Calculated properties

Q: What does PBEsol give for Ag$_2$Cd(100) (Immm) (9.1 Å thick film) (remark: doubtful: it includes the strain energy of another functional's geometry)?
A: The surface energy γ is 1.0 J/m².

Q: What does HSE06@PBE give for a thin (110)-oriented layer of indium monoantimonide (thickness ≈ 9 Å, As substituted for the outermost Sb)?
A: The ionization potential (IP) is 5.0 eV.

Q: What does rigid-ion Morse (force field) give for zinc metatitanate (Pna2$_1$) (remark: doubtful; without LO-TO splitting)?
A: The highest Γ-point phonon frequency is 815 cm⁻¹.

Q: What does LDA give for a thin (110)-oriented layer of BiNa (t$_{film}$ ≈ 14 Å, surface ∥ parent {100}_cubic, outermost Na → K) (remark: doubtful)?
A: The density of electronic states g(E) within roughly 0.2 eV on either side of the Fermi level is 0.475 states/eV per atom.

Q: What does PET-OMAD-S (machine-learned potential) give for C$_3$GeSi$_3$Sn(11-20) (P3m1) (8.3 Å thick film)?
A: The surface energy γ is 1.0 J/m².

Q: What does PBEsol give for NbSi$_2$Ti(100) (Immm) (7.1 Å thick film)?
A: The density of electronic states g(E) within roughly 0.2 eV on either side of the Fermi level is 0.685 states/eV per atom.

Q: What does SevenNet-0 (machine-learned potential) give for a B atom occupying a C lattice site (BC) in wurtzite carborundum (site fraction 1/18)?
A: The ΔE$_{sub}$ is 1.6 eV.

Task: estimate the r2SCAN result for NNb$_2$Si (Amm2).
Answer: density of electronic states g(E) within roughly 0.4 eV on either side of the Fermi level 0.421 states/eV per atom

Q: What does PBEsol give for Cu$_3$Pt(100) (P2/m) (8.4 Å thick film) (remark: doubtful: it includes the strain energy of another functional's geometry)?
A: The surface energy γ is 2.5 J/m².

Q: What does PET-OMat-S (machine-learned potential) give for the neutral Se vacancy (VSe) in AgCs$_5$Se$_3$ (P31m) (relative to the pure elements, supercell of 27 atoms)?
A: The formation enthalpy is 2.6 eV.

Task: estimate the PBEsol result for WC-type niobium(III) nitride(11-20) (P-6m2) (8.9 Å thick film) (remark: doubtful: it includes the strain energy of another functional's geometry).
Answer: surface energy γ 3.2 J/m²

Experiment gives Co (P63/mmc) an ordered moment of 1.72 μB (for Co, 0 K, neutron diffraction).
Task: estimate the optB88-vdW result for hcp Co (P63/mmc).
Answer: density of electronic states g(E) within roughly 0.4 eV on either side of the Fermi level 1.022 states/eV per atom, degree of spin polarisation around E$_F$ -38.89 % and largest local magnetic moment (spin contribution) 1.546 Bohr magnetons

Task: estimate the PBEsol result for a Ga atom occupying a Si lattice site (GaSi) (site 2 of 3) in GeO$_8$Si$_3$ (Pmmm) (site fraction 1/12).
Answer: ΔE$_{sub}$ 4.3 eV

Q: What does LDA give for a neutral Sc-on-Sn antisite (ScSn) (next to 6 Ag and 3 Sc) in AgScSn (P31m) (27-atom host supercell)?
A: The density of electronic states g(E) within roughly 0.4 eV on either side of the Fermi level is 0.590 states/eV per atom.

Q: What does PBE give for a P atom occupying a C lattice site (PC) in B$_5$CLa (P4mm) (site fraction 1/4)?
A: The cell length a is 4.194 angstrom, the c-axis lattice parameter is 4.078 angstrom, the average of the 5 shortest interatomic distances from the doping site is 1.910 angstrom and the per-atom volume change ΔV/V$_0$ is 4.591 %.

Task: estimate the PBEsol result for AlN$_2$Sc(11-20) (R-3m) (6.1 Å thick film).
Answer: calculated energy band gap 1.2 eV

Task: estimate the RPBE result for a Ga atom occupying a Zn lattice site (GaZn) (site 2 of 5) in HgSeTe$_5$Zn$_5$ (P3m1) (site fraction 1/15) (remark: doubtful).
Answer: total magnetic moment per cell 0.333 Bohr magnetons and largest local magnetic moment (spin contribution) 0.091 Bohr magnetons

Q: What does LDA give for Se$_5$Te$_3$W$_4$ (P3m1) (remark: doubtful: it includes the strain energy of another functional's geometry)?
A: The E$_f$ is -0.4 eV atom⁻¹.

Task: estimate the LDA (VWN) result for an atomically thin sheet of 3R-MoSSe (R3m) (layer count 2).
Answer: calculated lowest direct bandgap 0.987 eV

Q: What does r2SCAN give for Hg$_2$Se$_5$TeZn$_4$ (P3m1)?
A: The E$_f$ is -0.6 eV atom⁻¹.

Task: estimate the PBEsol result for the (010) surface of Al3AsSb2 (Imm2) (12.7 Å film).
Answer: calculated energy band gap 0.5 eV

Task: estimate the rev-vdW-DF2 result for Si substituting for C (site 5 of 5) in Al4HfZrC5 (Cm) (1 in 15).
Answer: density of electronic states g(E) within roughly 0.4 eV on either side of the Fermi level 0.174 states/eV per atom

Task: estimate the PBEsol result for the (110) surface of beta-Y2Si2O7 (C2/m) (10.7 Å film).
Answer: surface energy γ 1.0 J/m²

Q: What does MACE-MPA-0 (machine-learned potential) give for a neutral P-on-Sb antisite (PSb) in In$_3$P$_2$Sb (P3m1) (relative to the pure elements, supercell of 24 atoms)?
A: The formation enthalpy is -0.4 eV.

Task: estimate the PBEsol result for a Ge atom occupying a Ga lattice site (GeGa) in GaIn$_3$PSb$_3$ (Pmm2) (site fraction 1/4).
Answer: cell length a 4.428 angstrom, cell parameter along the b axis 4.449 angstrom, c-axis lattice parameter 12.53 angstrom, average of the 4 shortest interatomic distances from the doping site 2.706 angstrom and per-atom volume change ΔV/V$_0$ 0.715 %

As measured, Nb2O5 (α) has an electron mass of 4 m_e (oxygen-deficient, n-type, Seebeck effect).
Task: estimate the r2SCAN result for B-niobia (C2/c).
Answer: m$_e$* 1.24 m_e

Task: estimate the PBE+D3 result for Cl$_2$CsO$_6$Rb (R3m) (remark: doubtful: it relaxed to a cell whose proportions differ from the given one's by over 8%).
Answer: transverse wave speed c$_T$ in a polycrystalline solid 1.793 km/s and Debye temperature from elastic constants 224.0 K

Q: What does SevenNet-0 (machine-learned potential) give for CuLiNaO$_8$W$_2$ (P1)?
A: The volume per atom is 12 Å^3/atom.

Task: estimate the PET-OMAD-S (machine-learned potential) result for Ge$_4$Si$_4$Ta$_2$TiW (C222).
Answer: transverse wave speed c$_T$ in a polycrystalline solid 3.424 km/s and Debye temperature from elastic constants 460.7 K

Task: estimate the LDA result for a C atom occupying a N lattice site (CN) (site 2 of 2) in wurtzite-derived magnesium germanium nitride (site fraction 1/16).
Answer: total magnetic moment per cell 1 Bohr magnetons and largest local magnetic moment (spin contribution) 0.221 Bohr magnetons

Q: What does PBE+D3(BJ) give for a neutral Ga vacancy (site 2 of 3) in InGa3Te4 (P3m1) (32-atom cell, from the pure elements)?
A: The formation enthalpy is 1.8 eV.

Q: What does PBEsol+D3 give for GaInS$_3$(11-20) (R3c) (12.7 Å thick film) (remark: doubtful: the cells may differ in a second way, such as a distortion that only some of them made, so their differences needn't come from the stated change)?
A: The ionization potential (IP) is 6.5 eV.